Simulation summary

SrCaB4C4 (P4/mcc); DFT (PBEsol); highest zone-centre vibration of the computed cell 1284 cm⁻¹; energy relative to the I422 order -1.265 meV/atom; hole mass (harmonic mean over directions) 0.558 m_e
TaO2 (No. 88); DFT (r2SCAN); highest zone-centre vibration of the computed cell 789.5 cm⁻¹
Tl2CoSnTe4 (No. 121); MACE-MPA-0 (machine-learned potential); highest zone-centre vibration of the computed cell 200.9 cm⁻¹
AgNaMnTe2 (F222); SevenNet-l3i5 (machine-learned potential); highest zone-centre vibration of the computed cell 141.6 cm⁻¹
rock-salt ZnO (No. 225); rev-vdW-DF2; highest zone-centre vibration of the computed cell 468.8 cm⁻¹
HfTiV2Ge2 (No. 65); PET-OMAD-S (machine-learned potential); highest zone-centre vibration of the computed cell 305.4 cm⁻¹; energy relative to the I4mm order 2.427 meV/atom
Sc3RuCoAl3Ga (Pm), Pm order with 67% unlike pairs; PET-OMat-S (machine-learned potential); highest zone-centre vibration of the computed cell 344.4 cm⁻¹; energy relative to the P-6 order 24.91 meV/atom
WSiO4 (No. 47), 50% unlike-species pairs, Pmm2 ordering; CHGNet 0.3.0 (machine-learned potential); highest zone-centre vibration of the computed cell 821.0 cm⁻¹